Calculated properties

## amorphous 3:1:2 indium-gallium-zinc oxide, In atom (bonded to 5 O; 2.72 Å from the defect) at interstitial H (charge +1; as a hydroxyl; nearest metals In at 2.6 Å, In at 2.6 Å, In at 2.7 Å, Ga at 2.8 Å and Ga at 2.9 Å)
r2SCAN meta-GGA results
remark: such values missed their lab check, which had only other elements; a learned potential made the glass
¹¹⁵In quadrupolar coupling constant C_Q: 215 MHz
electric field gradient asymmetry parameter: 0.64

## amorphous In-Ga oxide (In:Ga = 3:1), In atom (bonded to 6 O; to 5 O without the defect; 2.67 Å from the defect) at interstitial H (charge +1; as a hydroxyl; nearest metals In at 2.6 Å, In at 2.7 Å, In at 2.8 Å, In at 2.9 Å and In at 3.0 Å)
LAK on r2SCAN geometries results
remark: such values missed their lab check, which had only other elements; a learned potential made the glass; includes a lasting rearrangement of the glass
¹¹⁵In quadrupolar coupling constant C_Q: -182 MHz